Formula & Space group & Case & Functional & Remark & Result \\
\hline
wurtzite AlN & P63mc & Si on Al's site next to a vacancy of N, charge +1, spin 1/2, about Cs symmetry, nucleus: Al with 3 N at 1.88 to 1.90 Å, 3.19 Å from the atom with the most spin, mean of 2 alike & r2SCAN on HSE06 geometries & - & aluminum-27 nuclear quadrupole coupling eQV_zz/h 9.88 MHz; spin density integrated over the atom's Voronoi cell 0.111 electrons \\
alpha-Al₂O₃ & #167 & complex of Ge at the Al position and Y at the Al position, charge 0, spin 1/2, about C3 symmetry, nucleus: Al with 6 O at 1.83 to 2.00 Å, 3.6 Å from the atom with the most spin, mean of 3 alike & PBEsol on HSE06 geometries & this charge is never the stable one & aluminum-27 nuclear quadrupole coupling eQV_zz/h 3.00 MHz; spin density integrated over the atom's Voronoi cell 0.003 electrons \\
monoclinic HfO₂ & #14 & complex of Al at the Hf position and Al at the Hf position, charge -1, spin 1/2, about C1 symmetry, nucleus: Al with 4 O at 1.84 to 1.88 Å, part of the defect, 2.62 Å from the atom with the most spin & HSE06 & this charge is never the stable one & aluminum-27 nuclear quadrupole coupling eQV_zz/h 10.0 MHz; EFG asymmetry parameter η 0.23; spin density integrated over the atom's Voronoi cell -0.007 electrons; Ns↑ − Ns↓ in the atom's PAW sphere -0.002 electrons; local p-channel spin population (PAW-sphere projection) -0.003 electrons; d-projected spin magnetization within the atom's PAW sphere -0.001 electrons \\